Simulation summary

DFT-r2SCAN gives cubic TiTaCo₆ intermetallic [Fm3̄m] a maximum local magnetic moment of 1.09 μ_B, a saturation magnetic polarisation Js of 0.58 T and an absolute value of the spin polarization at EF of 93 %.

DFT-r2SCAN gives trigonal magnesium cobalt carbide MgCoC [P3m1] (remark: the magnetic order is undecided) a maximum local magnetic moment of 1.93 μ_B, a saturation magnetic polarisation Js of 0.46 T, an absolute value of the spin polarization at EF of 52 % and an energy of the lowest non-ferromagnetic order relative to the ferromagnetic state of 0.0 meV per magnetic atom.